Calculated properties

Within binary-encounter-Bethe (BEB) theory on G0W0 levels//ωB97X-D3(BJ), gaseous SeH(iPr) (name: hydrido(isopropyl)selenium) (remark: not checked against measurements) is found to have a ⟨σ_ion v⟩ for Maxwellian electrons at kT_e = 2 eV of 5.3e-16 m³/s, a ⟨σ_ion v⟩ for Maxwellian electrons at kT_e = 3 eV of 3.7e-15 m³/s, a ⟨σ_ion v⟩ for Maxwellian electrons at kT_e = 5 eV of 2.2e-14 m³/s and a ⟨σ_ion v⟩ for Maxwellian electrons at kT_e = 10 eV of 1e-13 m³/s. Within binary-encounter-Bethe (BEB) theory on G0W0 levels//ωB97X-D3(BJ), gaseous tBuOH (name: tert-butanol) (remark: not checked against measurements) is found to have a ⟨σ_ion v⟩ for Maxwellian electrons at kT_e = 2 eV of 1.7e-16 m³/s, a ⟨σ_ion v⟩ for Maxwellian electrons at kT_e = 3 eV of 1.8e-15 m³/s, a ⟨σ_ion v⟩ for Maxwellian electrons at kT_e = 5 eV of 1.4e-14 m³/s and a ⟨σ_ion v⟩ for Maxwellian electrons at kT_e = 10 eV of 8.4e-14 m³/s. Within binary-encounter-Bethe (BEB) theory on G0W0 levels//ωB97X-D3(BJ), gaseous WHCl2 (name: dichlorohydridotungsten) (remark: not checked against measurements) is found to have a ⟨σ_ion v⟩ for Maxwellian electrons at kT_e = 2 eV of 4.6e-16 m³/s, a ⟨σ_ion v⟩ for Maxwellian electrons at kT_e = 3 eV of 3.4e-15 m³/s, a ⟨σ_ion v⟩ for Maxwellian electrons at kT_e = 5 eV of 2.1e-14 m³/s and a ⟨σ_ion v⟩ for Maxwellian electrons at kT_e = 10 eV of 1e-13 m³/s. Within binary-encounter-Bethe (BEB) theory on G0W0 levels//ωB97X-D3(BJ), gaseous TeMe(vinyl) (name: methyl(vinyl)tellurium) (remark: not checked against measurements) is found to have a ⟨σ_ion v⟩ for Maxwellian electrons at kT_e = 2 eV of 1.1e-15 m³/s, a ⟨σ_ion v⟩ for Maxwellian electrons at kT_e = 3 eV of 6e-15 m³/s, a ⟨σ_ion v⟩ for Maxwellian electrons at kT_e = 5 eV of 2.9e-14 m³/s and a ⟨σ_ion v⟩ for Maxwellian electrons at kT_e = 10 eV of 1.2e-13 m³/s. Within binary-encounter-Bethe (BEB) theory on G0W0 levels//ωB97X-D3(BJ), gaseous TaF2Cl2 (name: dichlorodifluorotantalum) (remark: not checked against measurements) is found to have a ⟨σ_ion v⟩ for Maxwellian electrons at kT_e = 2 eV of 2.8e-16 m³/s, a ⟨σ_ion v⟩ for Maxwellian electrons at kT_e = 3 eV of 2.2e-15 m³/s, a ⟨σ_ion v⟩ for Maxwellian electrons at kT_e = 5 eV of 1.5e-14 m³/s and a ⟨σ_ion v⟩ for Maxwellian electrons at kT_e = 10 eV of 8.4e-14 m³/s. Within binary-encounter-Bethe (BEB) theory on G0W0 levels//ωB97X-D3(BJ), gaseous WF6(NMe3) (name: hexafluoro(trimethylamine)tungsten) (remark: not checked against measurements) is found to have a ⟨σ_ion v⟩ for Maxwellian electrons at kT_e = 2 eV of 1.1e-16 m³/s, a ⟨σ_ion v⟩ for Maxwellian electrons at kT_e = 3 eV of 1.5e-15 m³/s, a ⟨σ_ion v⟩ for Maxwellian electrons at kT_e = 5 eV of 1.5e-14 m³/s and a ⟨σ_ion v⟩ for Maxwellian electrons at kT_e = 10 eV of 1.1e-13 m³/s. Within binary-encounter-Bethe (BEB) theory on G0W0 levels//ωB97X-D3(BJ), gaseous SiH(OMe)3 (name: trimethoxysilane) (remark: not checked against measurements) is found to have a ⟨σ_ion v⟩ for Maxwellian electrons at kT_e = 2 eV of 2.2e-16 m³/s, a ⟨σ_ion v⟩ for Maxwellian electrons at kT_e = 3 eV of 2.3e-15 m³/s, a ⟨σ_ion v⟩ for Maxwellian electrons at kT_e = 5 eV of 1.8e-14 m³/s and a ⟨σ_ion v⟩ for Maxwellian electrons at kT_e = 10 eV of 1e-13 m³/s. gaseous C2H6 (name: ethane) was studied in binary-encounter-Bethe (BEB) theory on G0W0 levels//ωB97X-D3(BJ) (remark: not checked against measurements), where its ⟨σ_ion v⟩ for Maxwellian electrons at kT_e = 2 eV equals 6.2e-17 m³/s, its ⟨σ_ion v⟩ for Maxwellian electrons at kT_e = 3 eV equals 7.5e-16 m³/s, its ⟨σ_ion v⟩ for Maxwellian electrons at kT_e = 5 eV equals 6.5e-15 m³/s and its ⟨σ_ion v⟩ for Maxwellian electrons at kT_e = 10 eV equals 4e-14 m³/s. gaseous VCl3(OSiMe3) (name: trichloro(trimethylsiloxo)vanadium) was studied in binary-encounter-Bethe (BEB) theory on Hartree-Fock orbitals with an ωB97M-V threshold (remark: not checked against measurements; its ionization threshold is unsure), where its ⟨σ_ion v⟩ for Maxwellian electrons at kT_e = 2 eV equals 2.8e-16 m³/s, its ⟨σ_ion v⟩ for Maxwellian electrons at kT_e = 3 eV equals 3e-15 m³/s, its ⟨σ_ion v⟩ for Maxwellian electrons at kT_e = 5 eV equals 2.5e-14 m³/s and its ⟨σ_ion v⟩ for Maxwellian electrons at kT_e = 10 eV equals 1.5e-13 m³/s. Within binary-encounter-Bethe (BEB) theory on G0W0 levels//ωB97X-D3(BJ), gaseous SiHBrI2 (name: bromodiiodosilane) (remark: not checked against measurements) is found to have a ⟨σ_ion v⟩ for Maxwellian electrons at kT_e = 2 eV of 7.8e-16 m³/s, a ⟨σ_ion v⟩ for Maxwellian electrons at kT_e = 3 eV of 6e-15 m³/s, a ⟨σ_ion v⟩ for Maxwellian electrons at kT_e = 5 eV of 3.6e-14 m³/s and a ⟨σ_ion v⟩ for Maxwellian electrons at kT_e = 10 eV of 1.6e-13 m³/s. Within binary-encounter-Bethe (BEB) theory on G0W0 levels//ωB97X-D3(BJ), gaseous GaCl2Br (name: bromodichlorogallium) (remark: not checked against measurements) is found to have a ⟨σ_ion v⟩ for Maxwellian electrons at kT_e = 2 eV of 2.4e-16 m³/s, a ⟨σ_ion v⟩ for Maxwellian electrons at kT_e = 3 eV of 2.4e-15 m³/s, a ⟨σ_ion v⟩ for Maxwellian electrons at kT_e = 5 eV of 1.8e-14 m³/s and a ⟨σ_ion v⟩ for Maxwellian electrons at kT_e = 10 eV of 9.4e-14 m³/s. gaseous MoCl5(OSiMe3) (name: pentachloro(trimethylsiloxo)molybdenum) was studied in binary-encounter-Bethe (BEB) theory on G0W0 levels//ωB97X-D3(BJ) (remark: not checked against measurements), where its ⟨σ_ion v⟩ for Maxwellian electrons at kT_e = 2 eV equals 7.8e-16 m³/s, its ⟨σ_ion v⟩ for Maxwellian electrons at kT_e = 3 eV equals 7.2e-15 m³/s, its ⟨σ_ion v⟩ for Maxwellian electrons at kT_e = 5 eV equals 5e-14 m³/s and its ⟨σ_ion v⟩ for Maxwellian electrons at kT_e = 10 eV equals 2.6e-13 m³/s. gaseous BMeI2 (name: diiodo(methyl)borane) was studied in binary-encounter-Bethe (BEB) theory on G0W0 levels//ωB97X-D3(BJ) (remark: not checked against measurements), where its ⟨σ_ion v⟩ for Maxwellian electrons at kT_e = 2 eV equals 7.5e-16 m³/s, its ⟨σ_ion v⟩ for Maxwellian electrons at kT_e = 3 eV equals 5.5e-15 m³/s, its ⟨σ_ion v⟩ for Maxwellian electrons at kT_e = 5 eV equals 3.1e-14 m³/s and its ⟨σ_ion v⟩ for Maxwellian electrons at kT_e = 10 eV equals 1.4e-13 m³/s. Within binary-encounter-Bethe (BEB) theory on G0W0 levels//ωB97X-D3(BJ), gaseous ClCN (name: cyanogen chloride) (remark: not checked against measurements) is found to have a ⟨σ_ion v⟩ for Maxwellian electrons at kT_e = 2 eV of 5.5e-17 m³/s, a ⟨σ_ion v⟩ for Maxwellian electrons at kT_e = 3 eV of 6.7e-16 m³/s, a ⟨σ_ion v⟩ for Maxwellian electrons at kT_e = 5 eV of 5.8e-15 m³/s and a ⟨σ_ion v⟩ for Maxwellian electrons at kT_e = 10 eV of 3.6e-14 m³/s. Within binary-encounter-Bethe (BEB) theory on G0W0 levels//ωB97X-D3(BJ), gaseous ZnEt(OEt) (name: ethoxo(ethyl)zinc) (remark: not checked against measurements) is found to have a ⟨σ_ion v⟩ for Maxwellian electrons at kT_e = 2 eV of 3.6e-16 m³/s, a ⟨σ_ion v⟩ for Maxwellian electrons at kT_e = 3 eV of 3e-15 m³/s, a ⟨σ_ion v⟩ for Maxwellian electrons at kT_e = 5 eV of 2e-14 m³/s and a ⟨σ_ion v⟩ for Maxwellian electrons at kT_e = 10 eV of 1.1e-13 m³/s. Within binary-encounter-Bethe (BEB) theory on G0W0 levels//ωB97X-D3(BJ), gaseous HfCpH (name: (cyclopentadienyl)hydridohafnium) (remark: not checked against measurements; a ground state's spin is unsure; spin-contaminated; a structure keeps a stray imaginary mode) is found to have a ⟨σ_ion v⟩ for Maxwellian electrons at kT_e = 2 eV of 2.4e-15 m³/s, a ⟨σ_ion v⟩ for Maxwellian electrons at kT_e = 3 eV of 1.1e-14 m³/s, a ⟨σ_ion v⟩ for Maxwellian electrons at kT_e = 5 eV of 4.5e-14 m³/s and a ⟨σ_ion v⟩ for Maxwellian electrons at kT_e = 10 eV of 1.7e-13 m³/s. Within binary-encounter-Bethe (BEB) theory on G0W0 levels//ωB97X-D3(BJ), gaseous Ti(OMe)4 (name: tetramethoxotitanium) (remark: not checked against measurements) is found to have a ⟨σ_ion v⟩ for Maxwellian electrons at kT_e = 2 eV of 4.7e-16 m³/s, a ⟨σ_ion v⟩ for Maxwellian electrons at kT_e = 3 eV of 4e-15 m³/s, a ⟨σ_ion v⟩ for Maxwellian electrons at kT_e = 5 eV of 2.8e-14 m³/s and a ⟨σ_ion v⟩ for Maxwellian electrons at kT_e = 10 eV of 1.5e-13 m³/s. Within binary-encounter-Bethe (BEB) theory on G0W0 levels//ωB97X-D3(BJ), gaseous ZnEt(OMe) (name: ethyl(methoxo)zinc) (remark: not checked against measurements) is found to have a ⟨σ_ion v⟩ for Maxwellian electrons at kT_e = 2 eV of 3.1e-16 m³/s, a ⟨σ_ion v⟩ for Maxwellian electrons at kT_e = 3 eV of 2.6e-15 m³/s, a ⟨σ_ion v⟩ for Maxwellian electrons at kT_e = 5 eV of 1.7e-14 m³/s and a ⟨σ_ion v⟩ for Maxwellian electrons at kT_e = 10 eV of 9e-14 m³/s. gaseous Zr(vinyl)(OMe)3 (name: trimethoxo(vinyl)zirconium) was studied in binary-encounter-Bethe (BEB) theory on G0W0 levels//ωB97X-D3(BJ) (remark: not checked against measurements), where its ⟨σ_ion v⟩ for Maxwellian electrons at kT_e = 2 eV equals 7.1e-16 m³/s, its ⟨σ_ion v⟩ for Maxwellian electrons at kT_e = 3 eV equals 5.5e-15 m³/s, its ⟨σ_ion v⟩ for Maxwellian electrons at kT_e = 5 eV equals 3.4e-14 m³/s and its ⟨σ_ion v⟩ for Maxwellian electrons at kT_e = 10 eV equals 1.7e-13 m³/s. gaseous SiCl3(NSi2H6) (name: trichloro(disilylamino)silane) was studied in binary-encounter-Bethe (BEB) theory on G0W0 levels//ωB97X-D3(BJ) (remark: not checked against measurements), where its ⟨σ_ion v⟩ for Maxwellian electrons at kT_e = 2 eV equals 3.5e-16 m³/s, its ⟨σ_ion v⟩ for Maxwellian electrons at kT_e = 3 eV equals 3.7e-15 m³/s, its ⟨σ_ion v⟩ for Maxwellian electrons at kT_e = 5 eV equals 2.8e-14 m³/s and its ⟨σ_ion v⟩ for Maxwellian electrons at kT_e = 10 eV equals 1.6e-13 m³/s. Within binary-encounter-Bethe (BEB) theory on G0W0 levels//ωB97X-D3(BJ), gaseous ReMe3 (name: trimethylrhenium) (remark: not checked against measurements) is found to have a ⟨σ_ion v⟩ for Maxwellian electrons at kT_e = 2 eV of 1.8e-15 m³/s, a ⟨σ_ion v⟩ for Maxwellian electrons at kT_e = 3 eV of 8.6e-15 m³/s, a ⟨σ_ion v⟩ for Maxwellian electrons at kT_e = 5 eV of 3.9e-14 m³/s and a ⟨σ_ion v⟩ for Maxwellian electrons at kT_e = 10 eV of 1.6e-13 m³/s. gaseous Mg(NH2) (name: amidomagnesium) was studied in binary-encounter-Bethe (BEB) theory on G0W0 levels//ωB97X-D3(BJ) (remark: not checked against measurements), where its ⟨σ_ion v⟩ for Maxwellian electrons at kT_e = 2 eV equals 9.9e-16 m³/s, its ⟨σ_ion v⟩ for Maxwellian electrons at kT_e = 3 eV equals 4.8e-15 m³/s, its ⟨σ_ion v⟩ for Maxwellian electrons at kT_e = 5 eV equals 2e-14 m³/s and its ⟨σ_ion v⟩ for Maxwellian electrons at kT_e = 10 eV equals 7e-14 m³/s. gaseous TeMe2 (name: dimethyltellurium) was studied in binary-encounter-Bethe (BEB) theory on G0W0 levels//ωB97X-D3(BJ) (remark: not checked against measurements), where its ⟨σ_ion v⟩ for Maxwellian electrons at kT_e = 2 eV equals 1e-15 m³/s, its ⟨σ_ion v⟩ for Maxwellian electrons at kT_e = 3 eV equals 5.7e-15 m³/s, its ⟨σ_ion v⟩ for Maxwellian electrons at kT_e = 5 eV equals 2.7e-14 m³/s and its ⟨σ_ion v⟩ for Maxwellian electrons at kT_e = 10 eV equals 1.1e-13 m³/s. Within binary-encounter-Bethe (BEB) theory on Hartree-Fock orbitals with an ωB97M-V threshold, gaseous SiCl3(hmds) (name: (bis(trimethylsilyl)amino)trichlorosilane) (remark: not checked against measurements) is found to have a ⟨σ_ion v⟩ for Maxwellian electrons at kT_e = 2 eV of 5e-16 m³/s, a ⟨σ_ion v⟩ for Maxwellian electrons at kT_e = 3 eV of 5e-15 m³/s, a ⟨σ_ion v⟩ for Maxwellian electrons at kT_e = 5 eV of 3.9e-14 m³/s and a ⟨σ_ion v⟩ for Maxwellian electrons at kT_e = 10 eV of 2.3e-13 m³/s. gaseous Ru(tBu-dad) (name: (1,4-di-tert-butyl-1,4-diazabutadiene)ruthenium) was studied in binary-encounter-Bethe (BEB) theory on G0W0 levels//ωB97X-D3(BJ) (remark: not checked against measurements; a ground state's spin is unsure), where its ⟨σ_ion v⟩ for Maxwellian electrons at kT_e = 2 eV equals 4.2e-15 m³/s, its ⟨σ_ion v⟩ for Maxwellian electrons at kT_e = 3 eV equals 1.9e-14 m³/s, its ⟨σ_ion v⟩ for Maxwellian electrons at kT_e = 5 eV equals 8.4e-14 m³/s and its ⟨σ_ion v⟩ for Maxwellian electrons at kT_e = 10 eV equals 3.5e-13 m³/s. Within binary-encounter-Bethe (BEB) theory on G0W0 levels//ωB97X-D3(BJ), gaseous MgCl(NEtMe) (name: chloro(ethylmethylamido)magnesium) (remark: not checked against measurements) is found to have a ⟨σ_ion v⟩ for Maxwellian electrons at kT_e = 2 eV of 6.6e-16 m³/s, a ⟨σ_ion v⟩ for Maxwellian electrons at kT_e = 3 eV of 4.6e-15 m³/s, a ⟨σ_ion v⟩ for Maxwellian electrons at kT_e = 5 eV of 2.7e-14 m³/s and a ⟨σ_ion v⟩ for Maxwellian electrons at kT_e = 10 eV of 1.3e-13 m³/s. Within binary-encounter-Bethe (BEB) theory on G0W0 levels//ωB97X-D3(BJ), gaseous MoMe(CO) (name: carbonyl(methyl)molybdenum) (remark: not checked against measurements) is found to have a ⟨σ_ion v⟩ for Maxwellian electrons at kT_e = 2 eV of 9.3e-16 m³/s, a ⟨σ_ion v⟩ for Maxwellian electrons at kT_e = 3 eV of 5.4e-15 m³/s, a ⟨σ_ion v⟩ for Maxwellian electrons at kT_e = 5 eV of 2.7e-14 m³/s and a ⟨σ_ion v⟩ for Maxwellian electrons at kT_e = 10 eV of 1.1e-13 m³/s. Within binary-encounter-Bethe (BEB) theory on G0W0 levels//ωB97X-D3(BJ), gaseous BH(CO) (name: carbonylhydridoboron) (remark: not checked against measurements) is found to have a ⟨σ_ion v⟩ for Maxwellian electrons at kT_e = 2 eV of 1.6e-16 m³/s, a ⟨σ_ion v⟩ for Maxwellian electrons at kT_e = 3 eV of 1.1e-15 m³/s, a ⟨σ_ion v⟩ for Maxwellian electrons at kT_e = 5 eV of 6.9e-15 m³/s and a ⟨σ_ion v⟩ for Maxwellian electrons at kT_e = 10 eV of 3.6e-14 m³/s. gaseous CoCl(OH) (name: chloro(hydroxo)cobalt) was studied in binary-encounter-Bethe (BEB) theory on G0W0 levels//ωB97X-D3(BJ) (remark: not checked against measurements), where its ⟨σ_ion v⟩ for Maxwellian electrons at kT_e = 2 eV equals 1.4e-16 m³/s, its ⟨σ_ion v⟩ for Maxwellian electrons at kT_e = 3 eV equals 1.4e-15 m³/s, its ⟨σ_ion v⟩ for Maxwellian electrons at kT_e = 5 eV equals 9.9e-15 m³/s and its ⟨σ_ion v⟩ for Maxwellian electrons at kT_e = 10 eV equals 5.4e-14 m³/s. Within binary-encounter-Bethe (BEB) theory on G0W0 levels//ωB97X-D3(BJ), gaseous TeH(NiPr2) (name: (diisopropylamido)hydridotellurium) (remark: not checked against measurements) is found to have a ⟨σ_ion v⟩ for Maxwellian electrons at kT_e = 2 eV of 1.2e-15 m³/s, a ⟨σ_ion v⟩ for Maxwellian electrons at kT_e = 3 eV of 7.8e-15 m³/s, a ⟨σ_ion v⟩ for Maxwellian electrons at kT_e = 5 eV of 4.3e-14 m³/s and a ⟨σ_ion v⟩ for Maxwellian electrons at kT_e = 10 eV of 2e-13 m³/s. gaseous Mg(NEtMe)(OH) (name: (ethylmethylamido)(hydroxo)magnesium) was studied in binary-encounter-Bethe (BEB) theory on G0W0 levels//ωB97X-D3(BJ) (remark: not checked against measurements), where its ⟨σ_ion v⟩ for Maxwellian electrons at kT_e = 2 eV equals 7.2e-16 m³/s, its ⟨σ_ion v⟩ for Maxwellian electrons at kT_e = 3 eV equals 4.5e-15 m³/s, its ⟨σ_ion v⟩ for Maxwellian electrons at kT_e = 5 eV equals 2.5e-14 m³/s and its ⟨σ_ion v⟩ for Maxwellian electrons at kT_e = 10 eV equals 1.2e-13 m³/s. Within binary-encounter-Bethe (BEB) theory on G0W0 levels//ωB97X-D3(BJ), gaseous InMe2(nBu) (name: butyldimethylindium) (remark: not checked against measurements) is found to have a ⟨σ_ion v⟩ for Maxwellian electrons at kT_e = 2 eV of 6.8e-16 m³/s, a ⟨σ_ion v⟩ for Maxwellian electrons at kT_e = 3 eV of 5.2e-15 m³/s, a ⟨σ_ion v⟩ for Maxwellian electrons at kT_e = 5 eV of 3.3e-14 m³/s and a ⟨σ_ion v⟩ for Maxwellian electrons at kT_e = 10 eV of 1.7e-13 m³/s.